NbSnBi (space group Fddd) by r2SCAN meta-GGA => mean atoms-in-molecules (AIM) charge on Nb 0.65 e, mean atoms-in-molecules (AIM) charge on Sn -0.32 e, mean atoms-in-molecules (AIM) charge on Bi -0.33 e
Sc₆Ni₅Cu (space group Cmmm) by r2SCAN meta-GGA => R(450 nm) 37 %, R(550 nm) 33 %, R(633 nm) 39 %, R(650 nm) 41 %